Calculated properties

compound & symmetry & system & functional & result \\
\hline
GaAl$_2$In$_3$Se$_6$ & - & isolated sheet & HSE06 & theoretical VBM–CBM gap 2.66 eV \\
AlLiSiGeO$_6$ & C2, monoclinic & - & MS2 & hole conductivity effective mass (directional harmonic mean) 2.196 m₀ \\
diamond (carbon) & - & neutral interstitial C, calculated in a cell of 32 atoms & r²SCAN+D4 & total spin magnetic moment of the cell 2 μB; maximum local spin moment 0.267 μB \\
NbHfS$_4$ & P2/m, monoclinic & isolated sheet, 1L nanosheet & LDA & work function φ 5.62 eV \\
GeSi11 & Pmm2 & neutral O interstitial, 24-atom cell, Si-rich & MACE-MPA-0 (machine-learned potential) & E$_{form}$ -2.62 eV \\
Si$_2$CN$_4$ (100) surface & Aea2, orthorhombic & film 5.5 angstroms in thickness & PBEsol & E$_{surf}$ 1.32 J m⁻² \\
rock-salt SnP & Fm-3m & - & PBE & mean atomic volume 21.9 Å³ per atom \\
HfGeTe$_4$ & Cmc2$_1$, orthorhombic & - & PBE0@PBE & theoretical smallest valence-to-conduction band gap at the same k-point 1.589 eV \\